Task: estimate the r²SCAN+rVV10 result for C15H19AuClN3O (space group P-1).
Answer: oxygen electric field gradient (Vzz) -16.1 ×10²¹ V/m², EFG asymmetry (O) 0.95, absolute value of the nuclear quadrupole coupling constant of oxygen 9.95 MHz, highest-frequency O NQR line 2.65 MHz, chlorine electric field gradient (Vzz) 15.3 ×10²¹ V/m² and EFG asymmetry (Cl) 0.05

Q: What does r2SCAN give for the rhodium palladium tin boride Rh4Pd2Sn2B (space group No. 139)?
A: The tin electric field gradient (Vzz) is -3.25 ×10²¹ V/m², the EFG asymmetry (Sn) is 0.00, the boron electric field gradient (Vzz) is 0.63 ×10²¹ V/m², the EFG asymmetry (B) is 0.00, the absolute value of the nuclear quadrupole coupling constant of boron is 0.619 MHz and the highest-frequency B NQR line is 0.310 MHz.

Q: What does r²SCAN+rVV10 give for C9H18AgClN6S3 (space group No. 161)?
A: The silver electric field gradient (Vzz) is 8.06 ×10²¹ V/m², the EFG asymmetry (Ag) is 0.00, the sulfur electric field gradient (Vzz) is 20.9 ×10²¹ V/m², the EFG asymmetry (S) is 0.35, the absolute value of the nuclear quadrupole coupling constant of sulfur is 35.1 MHz and the highest-frequency S NQR line is 17.9 MHz.

Task: estimate the r2SCAN result for the mercury thallium telluride Hg5Tl2Te (space group No. 8).
Answer: tellurium electric field gradient (Vzz) -13.4 ×10²¹ V/m² and EFG asymmetry (Te) 0.30

Q: What does r²SCAN+rVV10 give for the lanthanum iridium telluride La2Ir2Te (space group No. 194)?
A: The lanthanum electric field gradient (Vzz) is -6.82 ×10²¹ V/m², the EFG asymmetry (La) is 0.00, the absolute value of the nuclear quadrupole coupling constant of lanthanum is 34.0 MHz, the highest-frequency La NQR line is 7.28 MHz, the tellurium electric field gradient (Vzz) is 6.05 ×10²¹ V/m² and the EFG asymmetry (Te) is 0.00.

Task: estimate the r²SCAN+rVV10 result for C8H4BrN2OTl (space group No. 14).
Answer: thallium electric field gradient (Vzz) 11.3 ×10²¹ V/m², EFG asymmetry (Tl) 0.66, oxygen electric field gradient (Vzz) 19.9 ×10²¹ V/m², EFG asymmetry (O) 0.73, absolute value of the nuclear quadrupole coupling constant of oxygen 12.3 MHz and highest-frequency O NQR line 3.41 MHz

Q: What does r2SCAN give for the calcium nickel copper silicide CaNiCuSi (space group No. 160)?
A: The silicon electric field gradient (Vzz) is 4.96 ×10²¹ V/m² and the EFG asymmetry (Si) is 0.00.

Task: estimate the r²SCAN+rVV10 result for As2P (space group No. 12).
Answer: phosphorus electric field gradient (Vzz) -7.36 ×10²¹ V/m² and EFG asymmetry (P) 0.04

Task: estimate the r²SCAN+rVV10 result for the thallium bismuth bromide TlBi2Br7 (space group No. 2).
Answer: thallium electric field gradient (Vzz) 2.78 ×10²¹ V/m² and EFG asymmetry (Tl) 0.81

Q: What does r²SCAN+rVV10 give for C12H13CuNO3 (space group No. 2)?
A: The nitrogen electric field gradient (Vzz) is -8.29 ×10²¹ V/m², the EFG asymmetry (N) is 0.28, the absolute value of the nuclear quadrupole coupling constant of nitrogen is 4.10 MHz, the highest-frequency N NQR line is 3.36 MHz, the copper electric field gradient (Vzz) is -13.8 ×10²¹ V/m² and the EFG asymmetry (Cu) is 0.30.

Q: What does r2SCAN give for Fr3K(SeO3)2 (space group P-3m1)?
A: The potassium electric field gradient (Vzz) is -0.039 ×10²¹ V/m², the EFG asymmetry (K) is 0.00, the absolute value of the nuclear quadrupole coupling constant of potassium is 0.057 MHz, the highest-frequency K NQR line is 0.029 MHz, the selenium electric field gradient (Vzz) is -32.1 ×10²¹ V/m² and the EFG asymmetry (Se) is 0.00.

Q: What does r²SCAN+rVV10 give for C3H10N2TeZn (space group No. 57)?
A: The nitrogen electric field gradient (Vzz) is -6.54 ×10²¹ V/m², the EFG asymmetry (N) is 0.38, the absolute value of the nuclear quadrupole coupling constant of nitrogen is 3.23 MHz, the highest-frequency N NQR line is 2.73 MHz, the zinc electric field gradient (Vzz) is 2.32 ×10²¹ V/m² and the EFG asymmetry (Zn) is 0.43.

Q: What does r²SCAN+rVV10 give for Cs6NbP4 (space group P63mc)?
A: The niobium electric field gradient (Vzz) is 0.71 ×10²¹ V/m², the EFG asymmetry (Nb) is 0.00, the absolute value of the nuclear quadrupole coupling constant of niobium is 5.50 MHz and the highest-frequency Nb NQR line is 0.917 MHz.

Task: estimate the r2SCAN result for CuAuO2 (space group R-3m).
Answer: copper electric field gradient (Vzz) 0.25 ×10²¹ V/m², EFG asymmetry (Cu) 0.70, absolute value of the nuclear quadrupole coupling constant of copper 1.31 MHz, highest-frequency Cu NQR line 0.704 MHz, oxygen electric field gradient (Vzz) 6.36 ×10²¹ V/m² and EFG asymmetry (O) 0.08

Task: estimate the r²SCAN+U result for Bi2MoSbO8 (space group No. 65).
Answer: bismuth electric field gradient (Vzz) -7.78 ×10²¹ V/m², EFG asymmetry (Bi) 0.77, absolute value of the nuclear quadrupole coupling constant of bismuth 79.4 MHz, highest-frequency Bi NQR line 12.6 MHz, molybdenum electric field gradient (Vzz) -20.8 ×10²¹ V/m² and EFG asymmetry (Mo) 0.68

Task: estimate the r2SCAN result for EuSbO4 (space group No. 14).
Answer: antimony electric field gradient (Vzz) 5.69 ×10²¹ V/m², EFG asymmetry (Sb) 0.17, absolute value of the nuclear quadrupole coupling constant of antimony 74.7 MHz and highest-frequency Sb NQR line 22.3 MHz

Q: What does r2SCAN give for Pd2Ag5Ga (space group Pbam)?
A: The palladium electric field gradient (Vzz) is 4.16 ×10²¹ V/m², the EFG asymmetry (Pd) is 0.58, the absolute value of the nuclear quadrupole coupling constant of palladium is 66.4 MHz, the highest-frequency Pd NQR line is 18.8 MHz, the gallium electric field gradient (Vzz) is 7.91 ×10²¹ V/m² and the EFG asymmetry (Ga) is 0.52.

Task: estimate the r2SCAN result for LaSc5Zn4 intermetallic (space group No. 123).
Answer: lanthanum electric field gradient (Vzz) -16.3 ×10²¹ V/m², EFG asymmetry (La) 0.00, absolute value of the nuclear quadrupole coupling constant of lanthanum 81.0 MHz and highest-frequency La NQR line 17.4 MHz

Task: estimate the r²SCAN+rVV10 result for the rubidium cadmium chloride Rb2Cd3Cl8 (space group No. 12).
Answer: rubidium electric field gradient (Vzz) -4.23 ×10²¹ V/m², EFG asymmetry (Rb) 0.33, absolute value of the nuclear quadrupole coupling constant of rubidium 13.7 MHz and highest-frequency Rb NQR line 6.95 MHz

Task: estimate the r2SCAN result for Hf2ZrZn9 intermetallic (space group No. 166).
Answer: hafnium electric field gradient (Vzz) 5.00 ×10²¹ V/m², EFG asymmetry (Hf) 0.00, absolute value of the nuclear quadrupole coupling constant of hafnium 408 MHz, highest-frequency Hf NQR line 87.3 MHz, zirconium electric field gradient (Vzz) -2.78 ×10²¹ V/m² and EFG asymmetry (Zr) 0.00

Task: estimate the r2SCAN result for Sc2NiZn16 (space group R3m).
Answer: nickel electric field gradient (Vzz) -1.44 ×10²¹ V/m², EFG asymmetry (Ni) 0.00, absolute value of the nuclear quadrupole coupling constant of nickel 5.63 MHz and highest-frequency Ni NQR line 2.82 MHz

Q: What does r2SCAN give for the lithium magnesium platinum silicide Li2MgPt2Si2 (space group No. 166)?
A: The lithium electric field gradient (Vzz) is -0.04 ×10²¹ V/m², the magnesium electric field gradient (Vzz) is 0.77 ×10²¹ V/m², the EFG asymmetry (Mg) is 0.00, the absolute value of the nuclear quadrupole coupling constant of magnesium is 3.72 MHz, the highest-frequency Mg NQR line is 1.12 MHz and the silicon electric field gradient (Vzz) is 6.77 ×10²¹ V/m².

Q: What does r²SCAN+rVV10 give for the tin bismuth antimonide Sn2BiSb2 (space group No. 166)?
A: The tin electric field gradient (Vzz) is -2.48 ×10²¹ V/m², the EFG asymmetry (Sn) is 0.00, the bismuth electric field gradient (Vzz) is -2.87 ×10²¹ V/m², the EFG asymmetry (Bi) is 0.00, the absolute value of the nuclear quadrupole coupling constant of bismuth is 29.2 MHz and the highest-frequency Bi NQR line is 4.87 MHz.

Task: estimate the r2SCAN result for CsRbSeO3 (space group No. 164).
Answer: cesium electric field gradient (Vzz) 3.43 ×10²¹ V/m², EFG asymmetry (Cs) 0.00, absolute value of the nuclear quadrupole coupling constant of cesium 0.285 MHz, highest-frequency Cs NQR line 0.061 MHz, selenium electric field gradient (Vzz) -32.5 ×10²¹ V/m² and EFG asymmetry (Se) 0.00